Calculated properties

a tetragonal Cs$_{2}$TlCl$_{5}$(100) slab in I4mm (11.6 Å film) was studied in hybrid DFT (HSE06), where its γ$_{surf}$ equals 0.1 J m-2. The (010) surface of CaAg2ZnF8 in C2/m (3.4 Å film) was studied in r2SCAN+D3(BJ), where its γ$_{surf}$ equals 0.5 J m-2. a rhombohedral Na$_{4}$AgI$_{5}$(11-20) slab in R-3m (6.7 Å film) was studied in DFT-LDA (remark: doubtful: it includes the strain energy of another functional's geometry), where its γ$_{surf}$ equals 0.3 J m-2. Within hybrid DFT (HSE06), a cubic MgZrPdAg(110) slab in F-43m (4.6 Å film) (remark: doubtful: it includes the strain energy of another functional's geometry) is found to have a γ$_{surf}$ of 1.2 J m-2. Within PET-OMat-S (machine-learned potential), a tetragonal Ni$_{4}$InSn$_{6}$(001) slab in I-42m (4.7 Å film) is found to have a γ$_{surf}$ of 0.7 J m-2. Within SevenNet-l3i5 (machine-learned potential), an orthorhombic V$_{11}$Fe(001) slab in Immm (12.4 Å film) is found to have a γ$_{surf}$ of 2.4 J m-2. Within SevenNet-0 (machine-learned potential), the (0001) surface of TiAl in R-3m (9.1 Å film) is found to have a γ$_{surf}$ of 0.9 J m-2. an orthorhombic palladium monogermanide(110) slab (6.1 Å film) was studied in PET-OMAD-S (machine-learned potential), where its γ$_{surf}$ equals 1.3 J m-2. a tetragonal FeIr$_{8}$(110) slab in I4/mmm (11.4 Å film) was studied in DFT (r2SCAN), where its γ$_{surf}$ equals 3.0 J m-2. Within DFT (PBEsol), a trigonal RbMoTeO$_{6}$(11-20) slab in P312 (5.3 Å film) is found to have a γ$_{surf}$ of 0.3 J m-2. Within PET-OMAD-S (machine-learned potential), a monoclinic Pb$_{3}$SSe$_{2}$(010) slab in P2$_{1}$/m (8.5 Å film) is found to have a γ$_{surf}$ of 0.3 J m-2. Within r2SCAN+rVV10, a tetragonal AgCuGa$_{4}$(101) slab in P4/mmm (13.7 Å film) (remark: doubtful: it includes the strain energy of another functional's geometry) is found to have a γ$_{surf}$ of 1.0 J m-2.